{"compound": "wurtzite AlN", "space_group": "P63mc, #186", "system": "pair made of aluminum-site beryllium and aluminum-site magnesium, charge 0, spin 1, about C1 symmetry, nucleus: Al with 4 N at 1.87 to 1.92 Å, 3.79 Å from the atom with the most spin", "method": "PBEsol on HSE06 geometries", "remark": "the isotropic part lacks core polarization", "²⁷Al isotropic hyperfine coupling constant [MHz]": -10.5, "²⁷Al dipolar hyperfine coupling b (A∥ = a_iso + 2b) [MHz]": 0.78}
{"compound": "alpha-Al2O3", "space_group": "R-3c, #167", "system": "aluminum-site technetium, charge +3, spin 1/2, about C1 symmetry, nucleus: Al with 6 O at 1.81 to 2.08 Å, 3.61 Å from the atom with the most spin", "method": "HSE06 hybrid DFT", "remark": "the isotropic part lacks core polarization", "²⁷Al isotropic hyperfine coupling constant [MHz]": 4.78, "²⁷Al dipolar hyperfine coupling b (A∥ = a_iso + 2b) [MHz]": 1.23}